First-principles data

Q: What does ωB97M-V/C-PCM//B3LYP-D4 give for the wet-etch step in which H3PO4 in water breaks the Si-O bond of the SiO2 cluster model Si(OH)3-OSiF3 (plus 3 explicit H2O, etchant conc. 1 M, proceeding associatively on a path other than the lowest found) (remark: this method missed its lab check)?
A: The Gibbs energy barrier at 25 °C (largest rise from the reactants or any minimum reached first) is 76.3 kJ/mol.

Q: What does r²SCAN+rVV10 give for pseudomorphic iron on titanium (0001) (3-monolayer film) (remark: the slab's magnetism may be an artefact)?
A: The work function is 4.20 eV, the shortest distance from the first layer to substrate Ti is 2.64 Å, the magnitude of the top layer's Hirshfeld spin moment per atom is 3.20 μB and the top layer's d-band centre relative to the Fermi level is -1.31 eV.

Q: What does rev-vdW-DF2 give for a single substitutional As impurity in the surface plane of Cu(111)?
A: The height of As above the clean surface's top atoms is 0.31 Å, the displacement of As from the lattice site is 0.31 Å, the distance from As to the nearest Cu is 2.58 Å, the Bader charge of As is -0.30 e and the largest displacement of a host atom is 0.04 Å.

Q: What does LC-ωPBE-D3(BJ)/SMD//B3LYP-D4 with no outer waters give for the anation of aqueous [AlF3(H2O)3] by F⁻ to give [AlF4(H2O)2]⁻ and H2O (remark: the same calculation in ωB97M-V/SMD missed its lab check; the method's mean absolute error on like measurements is 8.8 log units)?
A: The log10 of the binding constant at 25 °C is 14.9.

Task: estimate the r²SCAN ΔSCF on r²SCAN+rVV10 geometries result for an F atom (bonded to Ti of the surface; one of 3 alike) of reacted SF6 (split into F3S (on Si) and 3 × F (on Ti)) on bare TiSi2 (001) substrate (C54 phase) (surface coverage 0.64 nm⁻²) (remark: its lab check passed, but had no case like this; the thin slab distorts; the surface is metastable, as it has a lower form; other products may be lower).
Answer: core-level F 1s binding energy (from the Fermi level, calibrated to one measured line) 683.83 eV

Task: estimate the RPBE result for a single Co adatom on Ta(110) under 3% of biaxial tension (remark: not checked against measurements; functionals disagree on its spin).
Answer: hopping diffusion barrier in the easiest direction 0.543 eV

Task: estimate the scalar-relativistic CCSD(T) result for the Mo–Rh pair (neutral atoms, isolated) (b = 0 trajectory on the lowest electronic state found, as a function of relative translational energy) (remark: not checked against measurements).
Answer: distance of closest approach (at 10 eV) 1.509 Å, distance of closest approach (at 30 eV) 1.342 Å, distance of closest approach (at 100 eV) 1.120 Å, distance of closest approach (at 1000 eV) 0.684 Å and distance of closest approach (at 3000 eV) 0.4845 Å

Q: What does rev-vdW-DF2//r²SCAN+rVV10 give for the etch step *IrO2 + *O → IrO3(g) (the Ir is an adatom, and takes O from the terrace) on Ir(111) with 1.0×10¹⁴ O/cm² on its terrace (periodic surface cell, 1.02 nm² in area) (remark: not checked against measurements; a higher saddle may lie on the way; the open-shell product is less sure)?
A: The overall barrier (largest rise from any state to a later one, desorption included) is 3.66 eV.

Q: What does r²SCAN+rVV10 give for one CO molecule in methyl-terminated OSG (SiCOH) with Me/Si = 1.0 (Si22C22O33H66 cell) (remark: not checked against measurements; the glass is a bond-switching model)?
A: The solution energy at the lowest site (from the free gas, negative if bound, median over 5 cells) is -0.25 eV and the solution energy at the lowest site with zero-point energy (from the free gas, negative if bound, median over 5 cells) is -0.22 eV.

Q: What does r²SCAN + T-matrix and Boltzmann transport give for cobalt substituting for gallium (CoGa) in rhombohedral ZnInGaO4 (R3m, No. 160) (direction-averaged, ordered cell, neutral charge state with 2 unpaired electrons, n_def = 1×10^20 cm^-3) (remark: this method missed its lab check; leaves out scattering by the defect's spin or reorientation; the real, disordered material conducts heat much less well)?
A: The lattice thermal conductivity at 300 K (free paths limited by boundaries to 20 nm) is 5.64 W/(m K), the lattice thermal conductivity at 300 K (free paths limited by boundaries to 100 nm) is 10.2 W/(m K) and the lattice thermal conductivity at 300 K (free paths limited by boundaries to 1000 nm) is 17.3 W/(m K).

Q: What does ωB97M-V//ωB97X-D3(BJ) give for gaseous OsO2Cl (name: chlorodioxoosmium)?
A: The ground-state spin multiplicity is 2.

Task: estimate the HSE06 on r²SCAN geometries result for a Ga atom (neighbours O at 1.83, 1.84, 1.84 and 1.90 Å; nearest metal Zn at 3.00 Å; 4.76 Å from the defect) at an O vacancy (charge +1; the missing O was bonded to 2 Ga and 1 Zn; nearest metals Ga at 1.8 Å, Zn at 2.4 Å, Ga at 3.0 Å, Ga at 3.1 Å and Ga at 3.2 Å) in amorphous Ga-Zn-O with Ga:Zn = 2:1 (remark: a learned potential made the glass; this form is never the stable one in HSE06).
Answer: net s spin on the atom (in its PAW sphere) 0.003 electrons, net p spin on the atom (in its PAW sphere) 0.003 electrons and net d spin on the atom (in its PAW sphere) 0.001 electrons

Q: What does B2GP-PLYP-D3(BJ)//ωB97X-D3(BJ) give for the gas-phase dissociative ionization e⁻ + GeF4(NMe3) → GeF3(NMe3)⁺ + F + 2 e⁻ (remark: not checked against measurements)?
A: The thermochemical threshold energy at 0 K is 11.51 eV.

Task: estimate the DFT (r2SCAN) result for an In atom (bonded to 5 O; to 6 O without the defect; 2.10 Å from the defect) at an O vacancy (charge +2; the missing O was bonded to 4 In; nearest metals In at 2.1 Å, In at 2.2 Å, In at 2.9 Å, In at 3.0 Å and In at 3.9 Å) in non-crystalline In2O3 (remark: not checked against measurements; a learned potential made the glass; without the cell's charged background, about 0.2 eV higher per unit of positive charge; with the core hole its sign may differ).
Answer: initial-state In 1s binding-energy shift (relative to its element's mean in the defect-free film) 0.34 eV and initial-state In 1s binding-energy shift (relative to the same atom without the defect) 0.19 eV

Task: estimate the rev-vdW-DF2 result for the surface reaction Al(CH3)2ClF(a) → Al(CH3)ClF(a) + CH3(a) over Al-terminated TiAl(110) (γ phase) (remark: this method puts whole depositions too far uphill).
Answer: reaction energy (each species adsorbed separately) 0.00 eV

Task: estimate the r²SCAN + one-dimensional multiphonon theory with HSE06 coupling result for a complex of a hydrogen interstitial and a gallium vacancy defect (H_i–Vac_Ga) in alpha-GaN (total magnetic moment 1 μB for q = -1 and 0 μB for q = -2) (remark: from an extrapolated curve; other routes probably dominate; such values missed their lab check badly, and real capture can be far faster).
Answer: direct multiphonon capture cross-section at 300 K (hole capture at charge -2) 3.1e-18 cm²

Task: estimate the rev-vdW-DF2 result for Zr(CH3NCH2)(N(CH3)2)3 adsorbed on Si-terminated ZrSi2(021) (axes c < a < b).
Answer: longest C-N bond length within the adsorbate 1.48 Å

Task: estimate the ωB97M-V//ωB97X-D3(BJ) result for the product-side complex on the gas-phase ligand-exchange pathway from SiHCl3 + Al(C2H5)3 to SiHCl2CH2CH3 + Al(C2H5)2Cl (S = 0) (remark: not checked against measurements).
Answer: enthalpy at 298 K relative to the separated reactants -148.6 kJ/mol

Task: estimate the rev-vdW-DF2 with HSE06 band edges result for substitutional cerium (CeC) in cubic C (Fd-3m, No. 227) (atoms exchanged with reservoirs of the pure elements) (remark: not converged with the cell's size; not checked against measurements).
Answer: formation energy with Fermi level in mid gap 17.35 eV and most stable charge with Fermi level in mid gap 0.00 e

Task: estimate the RPBE//rev-vdW-DF2 result for CH3C(C)CCH2(a) → CH3CC(a) + CH2C(a) on the ruthenium (0001) surface.
Answer: activation barrier from the adsorbed reactant 0.90 eV

Q: What does r²SCAN+rVV10 give for tetragonal (P42/nmc) Hf0.5Zr0.5O2 with Sr on 3.12% of the cation sites and compensating vacancies on 1.56% of the O sites (clamped to the polar phase's (111) plane at 0% biaxial strain, in its own lowest orientation, one quasi-random Zr16Hf15SrO63 cell) (remark: not checked against measurements)?
A: The shortest edge of the pseudocubic cell is 5.083 Å, the middle edge of the pseudocubic cell is 5.083 Å and the longest edge of the pseudocubic cell is 5.194 Å.

Q: What does hybrid DFT (HSE06) give for B on Si's site with added H near the interface of amorphous SiO2 on amorphous InGaZnO4 (model 2) (3.0 Å into the amorphous SiO2 from interface 1) (remark: one site in one model; not checked against measurements)?
A: The binding energy (positive if bound) relative to interstitial H 5.0 Å into the amorphous SiO2 (Fermi level at the VBM of amorphous InGaZnO4) is 0.37 eV.

Task: estimate the hybrid DFT (HSE06) result for V_O in amorphous In-Ga-O (In:Ga = 1:5 at. ratio) (averaged across sites) (remark: a learned potential made the glass; not checked against measurements; the RPA puts such levels lower in energy).
Answer: transition level below conduction band (+2/0) 0.21 eV, transition level below conduction band (+2/0, after any downhill hop at each charge) -0.05 eV and transition level below conduction band (+2/0, with both charges kept at one site) 0.33 eV

Task: estimate the transition-state theory on r²SCAN+rVV10 result for the reaction Mo(cht)(CO)3 → Mo(cht)(CO)2* + CO* (Mo(cht)(CO)3 = tricarbonyl(cycloheptatriene)molybdenum) at a full inhibitor layer of acetic acid (bound by AcOH → C2H3O2* + ½ H2; 5.6 per nm²), less one molecule per cell, on TiN (100), bare (A = 1.78 nm², P = 10 Pa) (remark: not checked against measurements; a higher saddle may lie on the way; from a constrained structure, not a true saddle; the product can fall back, so it assumes a further step that takes 1 s; with estimated vibrations).
Answer: log10 of the net rate per site in s⁻¹, ignoring competing reactions (150 °C) -11.8, log10 of the net rate per site in s⁻¹, ignoring competing reactions (250 °C) -12.5 and log10 of the net rate per site in s⁻¹, ignoring competing reactions (350 °C) -12.9